DFT results

At the DFT (PBEsol) level, Sb substituting for As (site 1 of 2) in Al3As4In2P (No. 119) (1 in 12) shows a substitution energy E_sub of 0.65 eV. According to r2SCAN meta-GGA, S substituting for As (next to 3 Ga and 1 In) in InGaAs2 (Pmm2) (1 in 12) (remark: doubtful) has a substitution energy E_sub of 0.31 eV. According to r2SCAN meta-GGA, Cu substituting for In in h-yttrium indate (1 in 6) has a substitution energy E_sub of 3.55 eV. According to r2SCAN meta-GGA, Zn substituting for In (site 1 of 3) in CoIn6 (No. 123) (1 in 24) has a substitution energy E_sub of 0.26 eV. At the HSE06 hybrid DFT level, W substituting for Ni in Ni (Fm-3m) (1 in 27) (remark: doubtful) shows a substitution energy E_sub of -0.16 eV. According to DFT (PBEsol), Ga substituting for In in Bi3InSe6 (Cmc21) (1 in 4) has a substitution energy E_sub of -0.20 eV. According to DFT (PBEsol), Pb substituting for Al in AlBeGaSe4 (No. 82) (1 in 8) has a substitution energy E_sub of 2.31 eV. At the HSE06 hybrid DFT level, P substituting for As (site 4 of 4) in As4GaIn3 (No. 6) (1 in 16) (remark: doubtful: it includes the strain energy of another functional's geometry) shows a substitution energy E_sub of 0.05 eV. At the DFT (PBEsol) level, Fe substituting for Ru (site 1 of 2) in Ba4LaO12Ru3 (No. 166) (1 in 6) (remark: not the ground state; doubtful) shows a substitution energy E_sub of -0.97 eV. According to HSE06 hybrid DFT, Zn substituting for Ge (site 2 of 2) in AuGe3Sr2 (No. 69) (1 in 12) has a substitution energy E_sub of 0.49 eV. At the r²SCAN+rVV10 level, Zn substituting for Pd in NbPd2 (No. 71) (1 in 18) shows a substitution energy E_sub of 0.28 eV. At the rVV10 level, W substituting for Si in orthorhombic silicon(IV) sulfide (1 in 16) shows a substitution energy E_sub of 2.44 eV. According to DFT (PBEsol), Sr substituting for Y in LaYOs4 (F-43m) (1 in 4) has a substitution energy E_sub of 1.82 eV. At the HSE06 hybrid DFT level, P substituting for O (site 3 of 3) in AlO4W (No. 12) (1 in 24) shows a substitution energy E_sub of 9.06 eV. According to r2SCAN meta-GGA, Sb substituting for Nb in Nb2C (niobium subcarbide) (No. 164) (1 in 18) has a substitution energy E_sub of 3.06 eV. According to SevenNet-l3i5 (machine-learned potential), Cd substituting for Hg (site 1 of 2) in BeHg6Te7 (No. 146) (1 in 12) has a substitution energy E_sub of -0.59 eV. According to HSE06 hybrid DFT, As substituting for S (next to 2 Ca and 4 Sn) in CaSn3S4 (Cmmm) (1 in 16) (remark: doubtful: it includes the strain energy of another functional's geometry) has a substitution energy E_sub of 1.26 eV. At the DFT-LDA level, Ga substituting for Sn (site 2 of 3) in La2MgSn8 (No. 65) (1 in 24) (remark: doubtful: it includes the strain energy of another functional's geometry) shows a substitution energy E_sub of 0.15 eV. At the PET-OMat-S (machine-learned potential) level, Ni substituting for Co in CoSbTh (No. 216) (1 in 8) shows a substitution energy E_sub of -0.30 eV. At the DFT (PBEsol) level, Bi substituting for As in La4Ge2As (I-42d) (1 in 4) shows a substitution energy E_sub of 1.05 eV. At the SevenNet-0 (machine-learned potential) level, Sb substituting for Te (site 2 of 3) in Pb6SSe2Te3 (No. 1) (1 in 6) shows a substitution energy E_sub of 0.96 eV. At the DFT (PBEsol) level, Fe substituting for Mn in Na2MnTiS4 (P2/m) (1 in 4) shows a substitution energy E_sub of 0.76 eV. According to MACE-MPA-0 (machine-learned potential), La substituting for Mg in MgCd3Zn2O6 (R3) (1 in 4) has a substitution energy E_sub of -2.12 eV. According to HSE06 hybrid DFT, Ga substituting for Nb (site 3 of 3) in BaNb7O9 (No. 123) (1 in 14) (remark: doubtful: it includes the strain energy of another functional's geometry) has a substitution energy E_sub of 2.51 eV.